Calculated properties

[r2SCAN+rVV10] Y2CI2 in P-3m1: formation energy per atom = -1.21 eV per atom
[r2SCAN+rVV10] Zr3InS in Cmcm: formation energy per atom = -0.98 eV per atom
[DFT (r2SCAN)] Ag4O3 in I41/amd: formation energy per atom = -0.14 eV per atom
[hybrid DFT (HSE06)] kesterite-type Cu2ZnSnSe4: formation energy per atom = -0.53 eV per atom [experiment: formation enthalpy = -391.91 kJ/mol (298 K, calorimetry from elements)]
[r2SCAN+rVV10] SrCd2Sb2 in P-3m1: formation energy per atom = -0.64 eV per atom
[DFT (r2SCAN)] Tl2Zr3Te6 in C2/m: formation energy per atom = -0.89 eV per atom
[DFT (r2SCAN)] Li2BaSe2 in I4/mmm: formation energy per atom = -1.77 eV per atom
[DFT (r2SCAN)] Co5Si in Pmmn: formation energy per atom = -0.09 eV per atom
[DFT (r2SCAN)] Ca47VSn16O16 in I4/mmm: formation energy per atom = -1.78 eV per atom
[DFT (r2SCAN)] LaAu3 in P6_3/mmc: formation energy per atom = -0.74 eV per atom
[DFT (r2SCAN)] Tc3Fe2Si3 in P6_3/mcm: formation energy per atom = -0.46 eV per atom
[DFT (r2SCAN)] BaSe3 in P-421m: formation energy per atom = -1.24 eV per atom
[HSEsol] Mg8Sn7BAs16 in I-4: formation energy per atom = -0.31 eV per atom
[r2SCAN+rVV10] RhBi2 in P21/c: formation energy per atom = -0.23 eV per atom
[DFT (r2SCAN)] LaBN in Cmcm: formation energy per atom = -1.22 eV per atom
[optB86b-vdW] NaTl in P63/mmc: formation energy per atom = -0.06 eV per atom [experiment: NaTl (Fd-3m): formation enthalpy = -33.08 kJ/mol (298 K)]
[optB86b-vdW] ordered InSe0.5S0.5 in P3m1: formation energy per atom = -0.40 eV per atom
[r2SCAN+rVV10] BiIn3Te2 in I4/mmm: formation energy per atom = -0.28 eV per atom
[r2SCAN+rVV10] Ruddlesden-Popper Ba2ZrO4: formation energy per atom = -3.45 eV per atom
[hybrid DFT (HSE06)] ordered BaHf0.125Ti0.875O3 in I4mm: formation energy per atom = -3.25 eV per atom
[DFT (r2SCAN)] LiZr4Se8 in R-3m: formation energy per atom = -1.58 eV per atom
[DFT (r2SCAN)] Nb5Pt3O in P63/mcm: formation energy per atom = -0.96 eV per atom
[DFT (r2SCAN)] 1T-LiTiS2 in P-3m1: formation energy per atom = -1.63 eV per atom
[r2SCAN+U] NiV2O6 in C2/c: formation energy per atom = -2.11 eV per atom
[DFT (r2SCAN)] NdNiSi2 in Cmcm: formation energy per atom = -0.85 eV per atom
[DFT (r2SCAN)] CaIrSi2 in Cmcm: formation energy per atom = -0.80 eV per atom
[DFT (r2SCAN)] PrNiB4 in I4/mmm: formation energy per atom = -0.56 eV per atom
[hybrid DFT (HSE06)] Hg8Cd7RhO16 in C2/m: formation energy per atom = -0.66 eV per atom
[r2SCAN+rVV10] RbTb2Ag3Te5 in Cmcm: formation energy per atom = -1.04 eV per atom
[DFT (r2SCAN)] Sm3Rh8Sn4 in Fm-3m: formation energy per atom = -0.69 eV per atom
[r2SCAN+rVV10] Sb2Te2S in R-3m: formation energy per atom = -0.19 eV per atom
[DFT (r2SCAN)] SmCuGe in P6_3/mmc: formation energy per atom = -0.76 eV per atom